- substrate-free HfO2 film 6 cation layers thick, cut parallel to the (001) plane of the tetragonal P42/nmc crystal, indices referred to a 3.6 × 3.6 × 5.2 Å cell, 1 × (2 N substituting for 3 O) per 25 Å² surface cell on each side: r2SCAN+rVV10 (remark: not checked against measurements; the film left that phase as it relaxed, and what it became depends on the search; the bare film is only metastable) total energy change from the clean film per replacement of 3 O by 2 N, with NH3 uptake and H2O release (exothermic if negative) 5.283 eV
- stibnite (antimony(III) sulfide), Ta_Sb center, at the 4c position, 5 × S at ⟨d⟩ = 2.70 Å: DD-RSH-CAM (remark: a lower state may be missing) highest stable charge state 2 e
- Cu(111) (clean surface), W atom (in ClO2W; bonded to 2 O and Cl, and to Cu of the surface) of reacted WO2Cl2 (split into ClO2W (on Cu) and Cl (on Cu)), surface concentration Γ = 1.14 nm⁻²: PBEsol ΔSCF on r2SCAN+rVV10 geometries (remark: its lab check passed, but had no case like this; its calibration, in a metal, may not carry over; other products may be lower; less sure for a transition metal in a compound) EB(W 4f7/2) (EF = 0, calibrated to one experimental line) 32.83 eV
- one C atom on free-standing monolayer 1H-WSe2 lacking two Se atoms, one from each face and as near each other as possible: r2SCAN+rVV10 (remark: barely checked against measurements) E_ads at the preferred site (vs. isolated atom, > 0 if bound) 8.23 eV
- the gas-phase protolysis RhF6 + (CH3)3CNH2 → Rh((CH3)3CNH)F5 + HF: PBE0-D3(BJ)//ωB97X-D3(BJ) (remark: the same calculation in ωB97M-V missed its lab check on transition metals' reaction enthalpies; a species has a lower, rearranged form; a species is a high-lying quartet, not what would really form) 298 K reaction enthalpy -202.7 kJ mol⁻¹
- oxygen interstitial close to the SiO2/Si3N4 interface, 1.4 Å from interface 2 in a-Si3N4, bonded to 2 Si for q = +2 and to 2 Si for q = -2: HISS (remark: one site in one model; includes a wider rearrangement of the stack; its depth differs with its charge; the same calculation in HSE06 missed its lab check) defect level (+1/0) above EV of a-Si3N4 1.08 eV
- hafnium orthosilicate [I41/amd], Va_O-mediated C_O diffusion, path: the lowest for long-range travel along one line, charge -2: r2SCAN meta-GGA (remark: a rival form or path lies close; not checked against measurements) energy barrier to migration with the cell volume changed hydrostatically by -1.5% 3.935 eV, energy barrier to migration with the cell volume changed hydrostatically by +1.5% 3.622 eV, diffusion barrier at -2% equibiaxial strain in the (001) plane 3.792 eV, diffusion barrier at +2% equibiaxial strain in the (001) plane 3.656 eV, minimum hopping barrier among orientations at ε = -1% under uniaxial stress σ ∥ [100] 3.790 eV, minimum hopping barrier among orientations at ε = +1% under uniaxial stress σ ∥ [100] 3.762 eV
- NiI2 surface species on NiSi(010) with Ni and Si in the outermost layer (axis lengths b < a < c): rev-vdW-DF2 (remark: this method missed its lab check) adsorption energy ΔE_ads (exothermic negative) -4.43 eV, formation energy w.r.t. Ni(s) + HI(g) + H2(g) -3.55 eV
- clean (001) facet of monoclinic WO3, reaction H2S → SH* + H* (dissociative adsorption), in-plane supercell area 1.08 nm²: rev-vdW-DF2//r2SCAN+rVV10 (remark: r2SCAN+rVV10 missed its lab check on barriers) ΔE‡ (from the adsorbed state) 0.97 eV, ETS − E(separated reactants) 0.20 eV, Ea,rev -0.01 eV, overall barrier height, largest energy difference between any state and a later, higher one 0.98 eV
- ligand-exchange pathway from YCl3 + AlH(CH3)2 to YHCl2 + Al(CH3)2Cl in the gas phase: collision-limit rate theory on r2SCAN-D4//ωB97X-D3(BJ) (remark: not checked against measurements; no saddle was found, and the real rate may be far lower; the pair may be trapped as a complex) base-10 logarithm of an upper limit to the limiting high-pressure rate constant k∞ in cm³ molecule⁻¹ s⁻¹ at 100 °C -17.4, base-10 logarithm of an upper limit to the limiting high-pressure rate constant k∞ in cm³ molecule⁻¹ s⁻¹ at 200 °C -15.4, base-10 logarithm of an upper limit to the limiting high-pressure rate constant k∞ in cm³ molecule⁻¹ s⁻¹ at 300 °C -14.2, base-10 logarithm of an upper limit to the limiting high-pressure rate constant k∞ in cm³ molecule⁻¹ s⁻¹ at 400 °C -13.3
- gas-phase protolysis Pt(CH3)2CpCl + HCl → Pt(CH3)CpCl2 + CH4: PBE0-D3(BJ)//ωB97X-D3(BJ) (remark: the same calculation in ωB97M-V missed its lab check on activation energies) enthalpy of the singlet transition state for step 2 of 2 relative to the separated reactants at 298 K 131.2 kJ mol⁻¹
- 4-atom Pd cluster on the β-Si3N4(10-10) surface terminated by 4.5 NH2 and 4.5 NH per nm², lowest-energy isomer identified, without surface reaction: r2SCAN+rVV10 (remark: this method missed its lab check; may include a change of the surface itself) binding energy per atom relative to isolated adatoms (positive = bound) 0.81 eV, ΔE for detaching one adatom to infinite separation on the surface 1.67 eV
- Ta4N5 [I4/m], Sb_N center, lowest-energy inequivalent site: PBEsol on r2SCAN geometries (remark: not checked against measurements) defect formation energy of dissolved Sb, chemical potentials set by bulk Sb and N2 7.51 eV
- barium and niobium co-doped ZrO2, monoclinic P21/c polymorph, 3.12% and 6.25% of cation sites respectively, σ = 0, single SQS configuration, Zr29Nb2BaO64: DFT-LDA (remark: not checked against measurements) relative energy (polar Pca2_1 phase = 0) -32.0 meV per formula unit
- aqueous cleavage of the Si-O bond of Si((CH2)3NH2)(OH)2-OSiH3 (a cluster model of a low-k film or a silane's monolayer) by acid hydrolysis with H3O⁺, associative pathway, 3 additional explicit waters, etchant concentration 1 mol/L: ωB97M-V/SMD//B3LYP-D4 (remark: this method missed its lab check; a structure keeps a stray imaginary mode) ΔG of TS1 for Si-O bond formation at 25 °C with respect to the separate reactants 19.3 kJ mol⁻¹
- antiferrodistortive strontium titanium oxide, Ru_Ti center, charge 0, spin 1, about C1 symmetry, nucleus: Ti with 6 O at 1.87 to 2.04 Å, 3.92 Å from the atom with the most spin: DD-PBE0 on HSE06 geometries (remark: some of the distortion may be the host's own) Voronoi atomic spin population ρ 0.008 electrons